DFT results

formula & theory & remark & electronic reaction energy [eV] & reaction free energy with each gas at 1 bar (200 °C) [eV] & reaction free energy with each gas at 1 bar (300 °C) [eV] & reaction free energy with each gas at 1 bar (400 °C) [eV] \\
\hline
conversion of one Mo(CO)6(g) with 6 N2O(g) to Mo(s), releasing 6 CO2(g) and 6 N2(g) & RPBE//rev-vdW-DF2 & this method missed its lab check, putting depositions too far uphill & -16.18 & -19.43 & -20.06 & -20.70 \\